Task: estimate the r2SCAN meta-GGA result for a Ga atom (with a share of the trapped electrons; neighbours O at 1.88, 1.90 and 1.96 Å; nearest metal In at 2.73 Å; 1.24 Å from the defect) at an O vacancy (charge 0; the missing O was bonded to 1 In and 2 Ga; nearest metals Ga at 1.2 Å, In at 1.9 Å, Ga at 2.1 Å, Ga at 3.3 Å and Zn at 3.4 Å) in a-In–Ga–Zn–O with cation ratio In:Ga:Zn = 2:1:2 (remark: a learned potential made the glass; it may ionize in a larger cell).
Answer: defect-induced increase in the s-electron population of the atom's sphere 0.11

Task: estimate the HSE06 + transition-state theory with a kT/h prefactor result for near-interfacial V_O in an amorphous La2O3/SiO2 bilayer, both layers amorphous (3.1 Å into the amorphous La2O3 from interface 1, total charge +1, reaction: H in the O vacancy → the vacancy + H on a nearby anion) (remark: one path at one site in one model; a lower spin state wasn't relaxed; not checked against measurements).
Answer: log10 of the forward rate constant (s⁻¹) from the ZPE-corrected barrier at 125 °C -22.0 and log10 of the forward rate constant (s⁻¹) from the ZPE-corrected barrier at 400 °C -7.5

Q: What does PBEsol on HSE06 geometries give for the N interstitial (N(i)) in c-In2O3 (charge 0, spin 1/2, about C1 symmetry, nucleus: In with 6 O at 2.12 to 2.34 Å and 1 N at 2.13 Å, 2.13 Å from the atom with the most spin)?
A: The indium-115 quadrupole coupling constant eQV_zz/h is -212 MHz and the integrated spin magnetization in the atom's Voronoi volume is -0.002 electrons.

Q: What does r2SCAN meta-GGA give for a Mg–Si defect pair (Mg(Si)–Si(N)) in beta-Si3N4 in P63/m, #176 (charge 0, Cs symmetry, atom: the defect's Si, with 3 N as neighbours)?
A: The on-site force constant along the stiffest axis (all other atoms fixed) is 18.7 eV/Å², the self-force constant along the middle principal axis with the rest of the lattice frozen is 15.3 eV/Å² and the on-site IFC (softest axis, other atoms fixed) is 7.59 eV/Å².

Q: What does LAK give for the lutetium copper silicide LuCuSi in P63/mmc, #194 (r2SCAN-optimized geometry)?
A: The specific Sharvin conductance, (0001) plane is 0.192 ×10¹⁵ S/m², the specific Sharvin conductance, (10-10) plane is 0.315 ×10¹⁵ S/m², the specific Sharvin conductance, (11-20) plane is 0.322 ×10¹⁵ S/m² and the specific Sharvin conductance, (10-11) plane is 0.302 ×10¹⁵ S/m².

Q: What does r2SCAN-D4//ωB97X-D3(BJ) give for the gas-phase dissociative electron attachment e⁻ + InMe2(NHMe) → InMe(NHMe)⁻ + CH3 (remark: not checked against measurements)?
A: The thermodynamic threshold energy at 0 K is 0.97 eV.

Q: What does transition-state theory on optB88-vdW//r2SCAN+rVV10 give for the reaction OH* + BuCCH → C6H9* + H2O (BuCCH = 1-hexyne) on methylated amorphous SiO2 (a model of SiOCH), with 2.8 Si-CH3 and 1.4 OH per nm² (1.45 nm² cell, gas at 10 Pa) (remark: r2SCAN+rVV10 missed its lab check on sticking probabilities; one patch of a glass that a learned potential made; the slab may have a lower form; with estimated vibrations)?
A: The log10[k(250 °C)/s⁻¹] for the adsorbed precursor state reacting is -9.2.

Q: What does r2SCAN+rVV10 give for the reaction Hf(MeCp)2Me(OMe) → C14H19HfO* + H* (by C-H scission; Hf(MeCp)2Me(OMe) = methoxo(methyl)bis(methylcyclopentadienyl)hafnium) at a full inhibitor layer of butylphosphonic acid (bound by BuPO3H2 → PC4H10O3* + ½ H2; 5.7 per nm²), less one molecule per cell, on clean Ru(0001) surface (1.57 nm² supercell) (remark: not checked against measurements; a higher saddle may lie on the way; an unconfirmed saddle; the reference layer relaxed to a lower form)?
A: The energy of the transition state with respect to the separated reactants is 2.51 eV, the activation energy Ea referenced to the adsorbed state is 3.26 eV and the change in transition-state energy due to the inhibitor (inhibited − uninhibited, most favorable site on each) is 4.84 eV.

Task: estimate the optB88-vdW//rev-vdW-DF2 result for HF(ads) → F(ads) + H(ads) on Mo(110) with 7.1 F atoms per nm² preadsorbed (surface cell area 1.12 nm²) (remark: the same calculation in rev-vdW-DF2 missed its lab check on clean surfaces' barriers; the layer rearranges into a higher form than its reference, and a lower one may exist).
Answer: activation energy of the reverse reaction from the separately adsorbed products 1.67 eV

Task: estimate the HSE06 hybrid DFT result for interstitial O in amorphous In-Zn oxide (In:Zn = 2:1) (at a site where it rests at charge 0 as a peroxide ion, with O bonded to Zn at 2.08 Å, In at 2.18 Å, In at 2.44 Å, and O bonded to In at 2.26 Å, In at 2.27 Å, Fermi level at the conduction band minimum, against ½O2) (remark: a learned potential made the glass; not checked against measurements, and a related check on crystals missed; one site in one model).
Answer: energy required to form the defect in charge state 0 1.20 eV

Q: What does HSE06 on r2SCAN geometries give for a Ga atom (neighbours O at 1.81, 1.83 and 1.84 Å; nearest metal Ga at 3.16 Å; 1.81 Å from the defect) with the most spin in its sphere at an O vacancy (charge +1; the missing O was bonded to 1 Ga and 3 Zn; nearest metals Ga at 1.8 Å, Zn at 2.1 Å, Zn at 2.2 Å, Zn at 2.2 Å and In at 2.9 Å) in a-In–Ga–Zn–O with cation ratio In:Ga:Zn = 1:1:2 (remark: a learned potential made the glass; it may ionize in a larger cell; this form is never the stable one in HSE06)?
A: The Ns↑ − Ns↓ in the atom's PAW sphere is 0.051 electrons, the p-orbital spin population in the atom's PAW sphere is 0.060 electrons and the local d spin magnetization in the PAW sphere is 0.017 electrons.

Task: estimate the r2SCAN meta-GGA result for interstitial N in monoclinic HfO2 in P21/c (charge -1, on the O site with 3 Hf at 2.04 to 2.14 Å) (remark: such values missed their lab check, which had only other elements; the frozen core may make Hf's shifts 10 to 20% too large).
Answer: initial-state Hf 4f core-level binding energy shift relative to pristine bulk for an atom 2.1 Å from the defect center (3rd highest value among 3 inequivalent site types at that distance) -0.41 eV, initial-state Hf 4f core-level shift (ΔBE) from pristine bulk for one atom in the shell 2.1 Å from the defect center, ranked 2nd of the shell's 3 site classes by decreasing value -0.30 eV, hafnium 4f initial-state core-level shift (CLS) in binding energy with respect to the pristine crystal, for the one atom with the highest value among 3 inequivalent types 2.1 Å from the center of the defect -0.18 eV and initial-state shift in Hf 4f core-electron binding energy (ΔCEBE) from its perfect-crystal value, for a single atom 3.1 Å from the defect center -0.12 eV

Q: What does PBE0-D3(BJ) give for gaseous [Ti(vinyl)4]2?
A: The shortest Ti–C bond distance between the central atom and a ligand is 2.036 Å, the max. Ti-C bond length (central atom to ligand) is 2.489 Å, the q_IAO of the central Ti is 1.23 e, the q_Bader(Ti), central atom is 1.93 e and the intramolecular distance between the two central atoms is 2.905 Å.

Q: What does r2SCAN meta-GGA give for the F_O defect in a-In-Ga-O (In/Ga = 3/1) (q = +1, μ3-fluoride, Ga–F = 1.85 Å, In–F = 2.36 and 2.63 Å) (remark: a learned potential made the glass)?
A: The highest harmonic LVM wavenumber of the defect in a rigid host is 471 1/cm and the Bader effective charge of that F is -0.80 e.

Q: What does HSE06 on r2SCAN geometries give for a Ga atom (bonded to 4 O at 1.83 to 1.86 Å) in a-In–Ga–Zn–O with cation ratio In:Ga:Zn = 3:2:1 (sample 2, generated by quenching, no defect introduced) (remark: such values missed their lab check; a learned potential made the glass; the sign means little, as η is near 1)?
A: The ⁷¹Ga quadrupolar coupling constant C_Q is -11.3 MHz.

Q: What does PBEsol + SOC + Boltzmann transport give for fcc Ir(100) under a thin melt-quenched SiOCH layer (layer of 47 atoms per nm², mean of 2 samples, 118 Å² surface cell) (remark: the same calculation in r2SCAN missed its lab check; a learned potential made the layer)?
A: The non-specularity 1 − p of electron scattering (0 if specular) is 0.640 and the dρ/d(1/t) per surface in the thick-film limit is 4.92 μΩ cm nm.